DFT results

Crystal	Symmetry	Functional	Result
LiGeNbO5	Pnma	r²SCAN+rVV10	maximum acousto-optic figure of merit M2 for longitudinal waves 5.57 10⁻¹⁵ s³/kg; Brillouin figure (n⁷p²/ρv)_max 187 10⁻⁹ m² s/kg; pressure coefficient of the mean refractive index 3.61 10⁻³ per GPa; largest stress-optical coefficient 10.23 per TPa
ordered Hf0.5Zr0.5Cl4	C2, #5	r²SCAN+rVV10	maximum acousto-optic figure of merit M2 for longitudinal waves 64.63 10⁻¹⁵ s³/kg; Brillouin figure (n⁷p²/ρv)_max 694 10⁻⁹ m² s/kg; pressure coefficient of the mean refractive index 40.23 10⁻³ per GPa; largest stress-optical coefficient 11.11 per TPa
NaCuAl2Te4	C2, #5	r²SCAN+rVV10	maximum acousto-optic figure of merit M2 for longitudinal waves 15.93 10⁻¹⁵ s³/kg; Brillouin figure (n⁷p²/ρv)_max 483.1 10⁻⁹ m² s/kg; pressure coefficient of the mean refractive index 6.74 10⁻³ per GPa; largest stress-optical coefficient 64.9 per TPa
Ca4Sb2S	I-42d, #122	r²SCAN+rVV10	maximum acousto-optic figure of merit M2 for longitudinal waves 25.93 10⁻¹⁵ s³/kg; Brillouin figure (n⁷p²/ρv)_max 1563 10⁻⁹ m² s/kg; pressure coefficient of the mean refractive index 19.19 10⁻³ per GPa; largest stress-optical coefficient 29.37 per TPa
ordered Na2ZnSn0.5Ge0.5S4	P1, #1	r²SCAN+rVV10	maximum acousto-optic figure of merit M2 for longitudinal waves 33.33 10⁻¹⁵ s³/kg; Brillouin figure (n⁷p²/ρv)_max 669.5 10⁻⁹ m² s/kg